Formula & Space group & Case & Method & Remark & Result \\
\hline
Hf1 Sn1 Te4 & No. 82 & - & r2SCAN & - & mass per unit volume 5.569 g/cc; mean nearest-neighbour distance 2.746 Å; unit cell dimension a 6.412 Å; c 11.71 Å; ⟨d$_{NN}$⟩ (Hf site, 4-fold coordination) 2.739 Å \\
Hf$_{2}$SnGeO$_{8}$ & Cmm2 & - & revPBE0 & - & theoretical electronic band gap 5.08 eV \\
RuCuAl & P4/nmm & - & MS-B86bl & - & mean atomic volume 12.8 Å^3/atom \\
Sb$_{4}$Se$_{3}$ & R$\bar{3}$m & uniaxial [1$\bar{1}$00] strain of -1% & r²SCAN+D3(BJ) & - & mean atomic volume 28.3 Å^3/atom \\
InGa2BAs4 & Cm & - & PET-OMat-S (machine-learned potential) & - & bulk modulus 64 GPa \\
titanium tritelluride & P2$_{1}$/m & - & r²SCAN+rVV10 & - & D(E) averaged from about 0.2 eV below to about 0.2 eV above E$_{F}$ 0.328 states/eV per atom \\
Ti$_{2}$InC MAX phase & - & - & HSE06 & - & mean atomic volume 14.8 Å^3/atom \\
PtF$_{2}$Br$_{2}$ & Cmmm & - & TASK & doubtful & hole effective mass m$_{h}$* harmonically averaged over directions 1.202 m0 \\
ZnSnSSe & P2/m & - & PBEsol & - & heat of formation -0.42 eV atom⁻¹ \\
Sn2Pb3Se6 & C2 & on the lattice of Sn2Ge3Se6 & PBEsol & - & theoretical electronic band gap 0.00 eV \\
TeSO$_{6}$ & R$\bar{3}$ & fixed TeSeO$_{6}$ cell & evGW0@r²SCAN & - & theoretical electronic band gap 2.47 eV \\
MgY$_{3}$C & Pm$\bar{3}$m & uniaxial [110] strain of +1% & HSE06 & - & lowest Γ-point phonon frequency excluding acoustic modes (imaginary reported as negative) 109.4 cm⁻¹ \\
MgPb$_{3}$SnS$_{5}$ & R3m & - & LDA & - & theoretical electronic band gap 0.00 eV \\
SnGe3 & R3m & +1.5% biaxial strain in the (0001) plane, other dimensions held & PET-OMAD-S (machine-learned potential) & - & elastic strain energy 4.548 meV/atom; average in-plane stress (tensile positive) 1.850 GPa \\
Hf$_{2}$CuH$_{2}$ & I4/mmm & - & LDA & - & D(E) averaged from about 0.2 eV below to about 0.2 eV above E$_{F}$ 0.614 states/eV per atom \\
RuNiMgGa & F$\bar{4}$3m & - & rVV10 & - & mean atomic volume 13.9 Å^3/atom \\